{"formula": "GeSi2O6", "sg": "C2", "xc": "PBEsol", "computed band gap [eV]": 4.47}
{"formula": "ScInAg2O4", "sg": "P-3m1", "case": "biaxially strained by -1% in the (0001) plane", "xc": "PBEsol", "lattice constant a [Å]": 3.198, "lattice constant c [Å]": 12.50, "density [g/cm³]": 6.592, "mean distance to the nearest neighbour [Å]": 2.078, "shortest distance from Ag to its first shell of neighbours [Å]": 2.055, "longest distance from Ag to its first shell of neighbours [Å]": 2.070}
{"formula": "Ga2InScO6", "sg": "R3", "case": "biaxially strained by -0.5% in the (0001) plane", "xc": "LDA", "computed smallest direct gap [eV]": 3.265}
{"formula": "SiSSe", "sg": "P3m1", "xc": "r²SCAN+D3(BJ)", "energy of formation [eV/atom]": -0.53}